Calculated properties

compound & space group & functional & bulk modulus [GPa] \\
\hline
La2Ir4SnAs3 & P-4m2 & DFT-r2SCAN & 156 \\
TaNbS₄ & Pm & r2SCAN+rVV10 & 52 \\
CaYCuTe₂S & Cmcm & DFT-r2SCAN & 52 \\
Nb₄AuSnC₂ & P6̄m2 & DFT-r2SCAN & 189 \\
Rb₂Y₂NpSe₆ & C2/m & r2SCAN+rVV10 & 32 \\
Sc₃Pd₄In & R3̄m & DFT-r2SCAN & 124 \\
La6Au2CO & P21/c & DFT-r2SCAN & 69 \\
Sc₄TiCo₅ & P4/mmm & DFT-r2SCAN & 111 \\
Zr₃Rh₂PdZnAl₂ & Amm2 & DFT-r2SCAN & 152 \\
LaRh₃P & I4mm & DFT-r2SCAN & 164 \\
Ni3PtSi2 & P4mm & DFT-r2SCAN & 217 \\
ScNi2Au & P4/mmm & DFT-r2SCAN & 161 \\
LaIr₁₂B₆ & R3̄m & DFT-r2SCAN & 289 \\
Pa₂SnS₆ & C2/c & r2SCAN+rVV10 & 22 \\
Ba₄Ca₃Mg & P4/mmm & DFT-r2SCAN & 13 \\
VGaAsO & P4/nmm & DFT-r2SCAN & 74 \\